Crystal, Case, Theory, Remark, Result
Si₀.₅Ge₀.₅(100)-2×1 passivated with one chlorine atom per dimer atom, "one impact of a neutral 15 eV Ar atom, 0° incidence (along the normal), aimed 0.1 Å from the top Si atom, passing an Cl 1.9 Å above the top at 0.64 Å and an Si at the top at 0.10 Å, slab temperature 0 K", PBEsol on r2SCAN geometries, "not checked against measurements; a longer run might end differently; one trajectory, not a mean", "ΔE from the pre-impact slab and free projectile to the relaxed slab and everything that left it, at rest 2.80 eV"
α-quartz SiO₂(0001) with 9.7 geminal silanols per nm² plus 2.8 HCl per nm², "one impact of a neutral 25 eV Ar atom, 0° incidence (along the normal), aimed 0.1 Å from the top Si atom, passing an H 1.2 Å above the top at 1.83 Å and another H 0.7 Å above the top at 1.46 Å, slab temperature 0 K", r²SCAN, "not checked against measurements; a longer run might end differently; one trajectory, not a mean", "ΔE from the pre-impact slab and free projectile to the relaxed slab and everything that left it, at rest 3.87 eV"
β-phase Si₃N₄(0001) functionalized with 6.0 NH₂ nm⁻² and 6.0 NH nm⁻², "one impact of a neutral 50 eV Ar atom, incident along the normal, aimed at a point 0.1 Å from the highest Si atom, on a line that passes 0.52 Å from H 0.9 Å above the top and 0.98 Å from N at the top, slab at 0 K", r²SCAN, "not checked against measurements; a longer run might end differently; one trajectory, not a mean", "ΔE from the pre-impact slab and free projectile to the relaxed slab and everything that left it, at rest 5.47 eV"
"initially bare TiN(100), after adding 8.4 O per nm²", "one impact of a neutral 25 eV Ar atom, 0° incidence, line of flight 1.91 Å from O located 0.2 Å above the top and 0.89 Å from N located 2.0 Å under the top, surface temperature 0 K", PBEsol on r2SCAN geometries, "not checked against measurements; one trajectory, not a mean", "ΔE from the pre-impact slab and free projectile to the relaxed slab and everything that left it, at rest 2.58 eV"
"GaN(0001) with 75% of a monolayer of Cl, counted per top Ga atom", "one impact of a neutral 15 eV Ar atom, θin = 0°, aimed 0.1 Å from the topmost atom, here Cl, along a line 0.13 Å from Cl 2.1 Å above the top and 0.40 Å from Ga in the top level, surface at 0 K", RPBE on r2SCAN geometries, "not checked against measurements; one trajectory, not a mean; too near zero to tell its sign", "ΔE from the pre-impact slab and free projectile to the relaxed slab and everything that left it, at rest -0.04 eV"
clean m-HfO₂(1̄11), "one impact of a neutral 50 eV Ar atom, incident 55° off normal, on a line 1.49 Å from O 0.6 Å below the top and 0.70 Å from Hf 0.9 Å below the top, slab at 0 K", r²SCAN, "not checked against measurements; one trajectory, not a mean", "ΔE from the pre-impact slab and free projectile to the relaxed slab and everything that left it, at rest 2.44 eV"
bare W(100), "one impact of a neutral 15 eV He atom, incident along the normal, on a line that passes 1.21 Å from W at the top and 1.58 Å from W at the top, slab at 0 K", r²SCAN, "not checked against measurements; one trajectory, not a mean; too near zero to tell its sign", "ΔE from the pre-impact slab and free projectile to the relaxed slab and everything that left it, at rest -0.11 eV"
single-layer MoS₂ nanosheet, "one impact of a neutral 5 eV O atom, incident along the normal, aimed at a point 0.1 Å from the highest Mo atom, on a line that passes 1.77 Å from S at the top and 1.80 Å from S at the top, slab at 0 K", r²SCAN, "not checked against measurements; one trajectory, not a mean", "net reaction energy of the O impact, relaxed slab with O and all ejecta at rest, against the untouched slab and free projectile -3.27 eV"
clean Si(100)-p(2×2) with buckled dimers, "one impact of a neutral 50 eV Ar atom, normal-incidence trajectory, lateral offset 1.31 Å from Si (0.7 Å below top) and 0.90 Å from Si (1.4 Å below top), T = 0 K", RPBE on r2SCAN geometries, "not checked against measurements; the slab is thin for this impact; not converged with the k-mesh; one trajectory, not a mean", "ΔE from the pre-impact slab and free projectile to the relaxed slab and everything that left it, at rest 7.21 eV"
clean Ru(0001) surface, "one impact of a neutral 50 eV Ar atom, normal incidence, impact parameter 0.77 Å to a topmost Ru and 1.30 Å to a second Ru 2.0 Å below the top, T = 0 K", RPBE on r2SCAN geometries, "not checked against measurements; one trajectory, not a mean", "ΔE from the pre-impact slab and free projectile to the relaxed slab and everything that left it, at rest 3.45 eV"